DFT results

## C₇H₆FN₃O₄S₂ (P1, triclinic)
r2SCAN+D3(BJ)-ATM results
enthalpy of formation: -0.44 eV/atom

## Ti2Ta3Nb3 (Immm)
SevenNet-0 (machine-learned potential) results
lowest Γ-point phonon frequency excluding acoustic modes (imaginary reported as negative): 41.51 cm-1

## V₃Cr₄ intermetallic (R-3, rhombohedral), 7.5 GPa
DFT (r2SCAN) results
lattice parameter along the a axis: 10.68 Å
lattice constant c: 4.949 Å
density: 7.352 g/cm³
average nearest-neighbor distance: 2.457 Å
shortest Cr–neighbor distance in the first coordination shell: 2.452 Å
longest Cr–neighbour distance in the first coordination sphere: 2.497 Å

## ScPt₂Zn intermetallic (Fm-3m, cubic)
hybrid DFT (HSE06) results
electronic density of states near the Fermi level (within about 0.2 eV): 0.387 states/eV per atom
Fermi-surface average of vF: 8.955 10⁵ m/s

## In₂Al₂N₃Sb (R3m, rhombohedral)
DFT (PBEsol) results
mean atomic volume: 16.2 A^3/atom

## CeV₂ intermetallic (P6/mmm, hexagonal)
DFT (r2SCAN) results
enthalpy of formation: 0.60 eV/atom

## Ti₂Zr₂O (titanium zirconium oxide) (P4/mmm, tetragonal), +1.6% (110) biaxial strain, out-of-plane dimension fixed
DFT (r2SCAN) results
electronic density of states near the Fermi level (within about 0.2 eV): 0.993 states/eV per atom
energy relative to the unstrained structure: 8.237 meV per atom
mean biaxial stress (tension positive): 4.977 GPa

## SrAg3Ga2 (P6/mmm)
rMS-RPBEl results
electronic density of states near the Fermi level (within about 0.2 eV): 0.465 states/eV per atom

## Zr₃TiNb₂Ge₄ (zirconium titanium niobium germanide) (Amm2, orthorhombic)
hybrid DFT (HSE06) results
calculated bandgap energy: 0.00 eV

## TiPdNiAl intermetallic (P-6m2, hexagonal), +1% (10-10) biaxial strain
DFT (r2SCAN) results
mean atomic volume: 14.6 A^3/atom

## Fe₃RhSi₄ (iron rhodium silicide) (R3, rhombohedral)
PBEsol+SOC results
electronic density of states near the Fermi level (within about 0.2 eV): 0.764 states/eV per atom
maximum spin magnetic moment on a single atom: 0.474 μB
maximum on-site orbital magnetic moment (absolute value): 0.011 μB

## MoCo₄Al₅ intermetallic (P4/mmm, tetragonal), +2.4% (001) biaxial strain
WC results
electronic density of states near the Fermi level (within about 0.2 eV): 0.714 states/eV per atom

## Co₄Ni intermetallic (Immm, orthorhombic), -1% (100) biaxial strain
DFT (PBEsol) results
lattice parameter along the a axis: 2.453 Å
unit-cell edge length b: 3.450 Å
lattice constant c: 12.08 Å
density: 9.563 g/cm³
average nearest-neighbor distance: 2.404 Å
shortest Ni–neighbor distance in the first coordination shell: 2.414 Å

## δ-Sb₂Te, ε_[11-20] = -3%, uniaxial
DFT (r2SCAN) results
calculated bandgap energy: 0.00 eV

## TiMoCo₆ intermetallic (P-6m2, hexagonal), -1% (0001) biaxial strain
DFT (PBEsol) results
electronic density of states near the Fermi level (within about 0.2 eV): 0.896 states/eV per atom
energy relative to the unstrained structure: 4.338 meV per atom
mean biaxial stress (tension positive): -5.906 GPa

## NaO₂Br (C2/c, monoclinic), keeping the NaO₂Cl lattice
hybrid DFT (HSE06) results
calculated min. direct gap: 3.055 eV